{"formula": "GeSbTe3", "sg": "R3m", "case": "-2.4% uniaxial strain along [1-100], other dimensions held", "xc": "r2SCAN+rVV10", "mean distance to the nearest neighbour [Å]": 2.900, "shortest distance from Te to its first shell of neighbours [Å]": 2.768, "longest distance from Te to its first shell of neighbours [Å]": 3.109}